With r2SCAN meta-GGA, we obtain for rhombohedral Be4SeO7 (R3) a formation enthalpy of -1.30 eV/atom.
Calculations on V2Se3 (Cm) with r2SCAN meta-GGA yield a compression modulus of 62 GPa.
Calculations on the CaCl2-type platinum dioxide(100) surface (film thickness 11.2 Å) with DFT-LDA yield a work function φ of 7.00 eV.
Calculations on rhombohedral intermetallic FeCo2Ni4 (R3m) with DFT (PBEsol) yield a magnetization M of 1.19 Bohr magnetons per atom.